Calculated properties

| Formula | Symmetry | System | Functional | Remark | Result | measured |
|---|---|---|---|---|---|---|
| intermetallic Cu₃Ga₂ | #12 | - | r2SCAN | without LO-TO splitting | highest Γ-point phonon frequency 211 cm⁻¹ | - |
| CNRb | #59 | - | r2SCAN | without LO-TO splitting | highest Γ-point phonon frequency 2140 cm⁻¹ | - |
| FLaO₃Se | #2 | -1.5% [001] uniaxial strain | PBEsol | without LO-TO splitting | highest Γ-point phonon frequency 828 cm⁻¹ | - |
| GeMgO₃ ilmenite | - | - | PBEsol | - | ΔH_f -2.22 eV atom⁻¹ | GeMgO3 (phase not stated): formation enthalpy -1208.3 kJ/mol (298 K) |
| intermetallic Ca₂Pd₃ | #71 | - | WC | - | N(E) within ~0.2 eV of E_F 0.346 states/eV per atom | - |
| intermetallic La₂Ni₂Ga | #71 | - | MVS | - | calculated energy gap 0.00 eV | - |
| intermetallic NbRh₃Al₂ | #123 | - | WC | - | N(E) within ~0.2 eV of E_F 0.347 states/eV per atom | - |
| cubic perovskite Cl₃CsMg | #221 | - | PBEsol | - | total (electronic + ionic) dielectric constant 8.4 | - |
| As₂CaO₆ | #12 | - | LDA | - | lowest optical phonon frequency at Γ (imaginary shown as negative) -53.83 cm⁻¹ | - |
| intermetallic IrIn₂ | #123 | - | HSE06 | - | calculated energy gap 0.00 eV | - |
| CaMg₂Sb₂ (calcium magnesium antimonide) | #164 | (0001) biaxial strain, ε = +3% | PBEsol | - | CBM effective mass 0.29 m_0 | - |
| Ga₂O₇Si₂ | #12 | - | PET-OMAD-S (machine-learned potential) | - | bulk modulus B 180 GPa | - |